Simulation summary

r²SCAN run on Pd5PtSn4 (Immm) finished: ε2^inter(3 eV) = 12, ε2^inter(5 eV) = 7.4
r²SCAN+rVV10 run on monoclinic cesium praseodymium titanium selenide (CsPrTiSe4) (P21/m, #11) finished: electron DOS mass mde = 3.6 mₑ, conduction-band effective DOS at room temperature = 1.7e+20 cm^-3, energy separation to the next conduction band = 0.05 eV, hole effective mass = 0.98 mₑ, density-of-states mass md* for holes = 2.2 mₑ, NV (300 K) = 8.3e+19 cm^-3
HSE06 run on triclinic cadmium aluminum iodide (CdAlI4) (P-1, #2) finished: theoretical direct band gap = 3.37 eV, theoretical band gap including spin-orbit coupling = 3.14 eV, theoretical Eg^dir (with SOC) = 3.27 eV
r²SCAN+rVV10 run on orthorhombic AsCs3Se4 (Pnma, #62) finished: a-axis hole effective mass = 4.4 mₑ, hole mass along the b-axis = 7.9 mₑ, c-axis hole effective mass = 13 mₑ
r²SCAN run on cubic F6LiRb2Sb (Fm-3m, #225) finished: average electron effective mass = 2.10 mₑ
r²SCAN run on tetragonal As3Pt4SbSr2 (P-4m2, #115) finished: crystallographic density Dx = 10.4 g cm⁻³
r²SCAN run on monoclinic Sc4Cu2In5 intermetallic (P2/m, #10) finished: shortest Cu–Cu bond length = 2.51 Å, nearest-neighbour Sc–Cu distance = 2.72 Å, nearest-neighbour Cu–In distance = 2.77 Å, shortest In–In bond length = 2.99 Å
r²SCAN run on trigonal cadmium oxide (P3m1, #156) finished: K/G = 6.57, longitudinal sound velocity vL = 4.44 km/s, transverse acoustic velocity = 1.58 km/s, average speed of sound = 1.79 km/s, Debye characteristic temperature = 211 K, theoretical minimum κL = 0.66 W/m·K; vs experiment: CdO (NaCl structure, Fm-3m): Debye temperature 255 K (diffraction, neutral-atom scattering factors, X-ray Debye-Waller factors)
r²SCAN run on orthorhombic Ca2In3Sn intermetallic (Pmm2, #25) finished: 450 nm reflectance = 62 %, 550 nm reflectance = 64 %, 633 nm reflectance = 69 %, 650 nm reflectance = 70 %
r²SCAN+rVV10 run on monoclinic thallium protactinium plutonium telluride (Tl3PaPu2Te6) (C2/m, #12) finished: heat of formation = -0.97 eV per atom
r²SCAN run on LaPdF7 (P21/c) finished: mean La Bader volume = 17.8 Å3, mean Pd Bader volume = 10.3 Å3, mean F Bader volume = 15.0 Å3
r²SCAN run on tetragonal Ag2CuS4Sb (I-42m, #121) finished: absorption cross section per particle volume (C_abs/V) for a small sphere immersed in water, 400 to 700 nm = 6.8 μm²/μm³, absorption cross section per particle volume (C_abs/V) for a small sphere immersed in water, 700 to 1350 nm = 7.4 μm²/μm³